Calculated properties

nitrogen vacancy in a TiN(001)/m-ZrO2(010)/TiN(001) electrode stack, outermost electrode layer at interface 1, site coordinated by 5 Ti, 9.2×10¹³ cm⁻²
functional: r2SCAN
remark: one site in one model; not checked against measurements
defect formation energy, E_F set by the metal electrode, μ from the total energy of the N2 molecule: 2.91 eV

V_O defect in the TiN(001)–a-HfO2–TiN(001) sandwich, in the a-HfO2 dielectric, 5.5 Å from the terminating plane of the electrode at interface 2, first shell of 3 Hf, density per area 8.6×10¹³ cm⁻²
functional: LAK
remark: one site in one model; includes another atom's leaving its site; includes a wider rearrangement of the stack; not checked against measurements
defect formation energy, E_F set by the metal electrode, μ from the total energy of the O2 molecule: 6.54 eV
energy cost of moving oxygen from this site to an interstitial site deep in the electrode (negative when favourable): 8.44 eV
oxygen scavenging energy of this site, with the O filling an existing N vacancy of the electrode (negative = favorable): 2.02 eV
energy change on moving this site's O atom to the closer interface (negative if energetically favorable): 1.60 eV